Simulation summary

Compound, System, Method, Remark, Result
reaction Rh(C2H4)2(acac)* → Rh(CH3C(O)CHC(CH2)O)(C2H4)2* + H* on Rh(111) precovered with 15.9 Si per nm², "1.57 nm² cell, acac: acetylacetonate", harmonic transition-state theory on RPBE//rev-vdW-DF2, -, base-10 logarithm of the per-site reverse rate constant in s⁻¹ at 300 °C and unit coverages 0.0; log10 of the reaction probability per incident gas molecule at 300 °C -27.6
the reaction Ru(cymene)* + O* → Ru(cyclo[C(C(CH3)2)CHCHC(CH3)CHCH])* + OH* on Ru(10-11), cymene: p-cymene, harmonic transition-state theory on rev-vdW-DF2, "this method missed its lab check on barriers; an adsorbate's ring lies on the surface, and has nearly left its metal; the barrier may be too low, as DFT didn't follow the whole path", base-10 logarithm of the per-site reverse rate constant in s⁻¹ at 300 °C and unit coverages 0.2
reaction IrCp(CO)2* + H* → Ir(CO)2* + CpH* on Ir(100), -, harmonic transition-state theory on rev-vdW-DF2, "this method missed its lab check on barriers; the path may rise further; only an estimate, as no saddle converged", base-10 logarithm of the per-site reverse rate constant in s⁻¹ at 300 °C and unit coverages 3.7
the reaction dmap* → CH3N(CH3)CH2C(CH3)O* + H* on Al/Ni-terminated NiAl(110) precovered with 2.4 dmap per nm², "1.64 nm² cell, dmap: 1-dimethylamino-2-propoxide", harmonic transition-state theory on rev-vdW-DF2, "this method missed its lab check on clean surfaces' barriers; the layer rearranges into a lower form than its reference; the layer has a lower arrangement that the search missed; the layer rearranges into a higher form than its reference, and a lower one may exist", base-10 logarithm of the per-site reverse rate constant in s⁻¹ at 300 °C and unit coverages 3.4
"Cl-transfer step from adsorbed AlCl3 to the Co(0001) surface, AlCl3* → AlCl2* + Cl*", -, harmonic transition-state theory on rev-vdW-DF2, this method missed its lab check on barriers; it probably has a faster way to split; an earlier saddle may be higher; a reactant or product has no intact minimum, base-10 logarithm of the per-site reverse rate constant in s⁻¹ at 300 °C and unit coverages 10.9
bromine loss from adsorbed SiBr2N(CH3)2 (SiBr2N(CH3)2* → SiBrN(CH3)2* + Br*) on the Si/Ti-terminated C54-TiSi2(131) slab with bulk axes a < b < c, -, harmonic transition-state theory on r2SCAN+rVV10//rev-vdW-DF2, the same calculation in rev-vdW-DF2 missed its lab check on barriers; a pose with a barely broken bond is lower; the path may not begin at the reactant's pose, base-10 logarithm of the per-site reverse rate constant in s⁻¹ at 300 °C and unit coverages 6.8
dissociation of cyclo[C(CH3)(SiI2)CHCHCHCH]* into cyclo[C(CH3)(SiI)CHCHCHCH]* and I* on Sc/Si-terminated ScSi(010) (c < a < b setting), -, harmonic transition-state theory on optB88-vdW//rev-vdW-DF2, the same calculation in rev-vdW-DF2 missed its lab check on barriers; further bonds break past the saddle, base-10 logarithm of the per-site reverse rate constant in s⁻¹ at 300 °C and unit coverages 6.1
*Mo(C6H6)2(NH3) → *Mo(C6H6)(NH3) + *C6H6 on β-Mo2N(001) (Mo/N-terminated), -, harmonic transition-state theory on rev-vdW-DF2, "this method missed its lab check on barriers; an adsorbate's ring lies on the surface, and has nearly left its metal; close to its periodic image, so may depend on the cell's size", base-10 logarithm of the per-site reverse rate constant in s⁻¹ at 300 °C and unit coverages 3.1
reaction CH4* → CH3* + H* on Al-terminated γ-TiAl(110) precovered with 4.4 Al(CH3) per nm², simulation cell of 1.37 nm² in the surface plane, harmonic transition-state theory on RPBE//rev-vdW-DF2, -, "base-10 logarithm of the per-site reverse rate constant in s⁻¹ at 300 °C and unit coverages 3.3; log10 of the reactive uptake coefficient at 300 °C, excluding site blocking by the layer -20.9"
reaction Pt(CH3)2(cod)* + O* → Pt(cyclo[CH2CH2CHCHCH2CHCHCH])(CH3)2* + OH* on Pt(111), "cod: 1,5-cyclooctadiene", harmonic transition-state theory on optB88-vdW//rev-vdW-DF2, "the same calculation in rev-vdW-DF2 missed its lab check on barriers; an adsorbate's ring lies on the surface, and has nearly left its metal", base-10 logarithm of the per-site reverse rate constant in s⁻¹ at 300 °C and unit coverages 1.7
the reaction MoOCl4* → MoCl4* + O* on Mo(321) precovered with 7.2 Cl per nm², 1.11 nm² cell, harmonic transition-state theory on optB88-vdW//rev-vdW-DF2, "the same calculation in rev-vdW-DF2 missed its lab check on clean surfaces' barriers; the layer rearranges into a higher form than its reference, and a lower one may exist; an adsorbed state may be short-lived; it may split as it lands; further bonds break past the saddle", base-10 logarithm of the per-site reverse rate constant in s⁻¹ at 300 °C and unit coverages -0.3
"loss of one H atom from adsorbed HCN to the Ni/Si-terminated NiSi(111) surface, leaving CN* and H*", -, harmonic transition-state theory on optB88-vdW//rev-vdW-DF2, the same calculation in rev-vdW-DF2 missed its lab check on barriers, base-10 logarithm of the per-site reverse rate constant in s⁻¹ at 300 °C and unit coverages 4.4